Simulation summary

cubic TiNiCuAl intermetallic [No. 216], (1 1 0) surface plane, 6.2 Å film by LDA => WF 4.54 eV
(0 1 0)-oriented monoclinic Hf₆C₅O surface [No. 12], 4.9 Å film by PBEsol => WF 3.99 eV
BaCoSi2 [Pmmn], (100) surface, 5.8 Å film by vdW-DF3-opt1 => WF 3.33 eV
LaNiSi₂ (lanthanum nickel silicide), slab model of the (11-20) surface, about 8 Å thick (on the ordered crystal's own axes) by vdW-DF-cx => WF 3.45 eV
orthorhombic CaIrGa₄ intermetallic [No. 51], (0 0 1) surface plane, 13.8 Å film by HISS => WF 3.34 eV
tetragonal CaLa₄Y intermetallic [No. 123], (1 1 0) surface plane, 10.4 Å film by PBEsol => WF 2.90 eV
AlBiSe (aluminum bismuth selenide), Pb on the Bi site in a sheet, 1 in 12 by WC => WF 3.90 eV
BaSrAu4 [Immm], (100) surface, 9.5 Å film by HSE06 => WF 3.14 eV